Calculated properties

## NbCuTe2 (P21/m)
hybrid DFT (HSE06) results
computed Eg: 0.00 eV

## C12H12S4 (P21/c), at 8 GPa
DFT-LDA results
remark: doubtful: the cell isn't fully relaxed
hole effective mass (harmonic mean over directions): 0.459 mₑ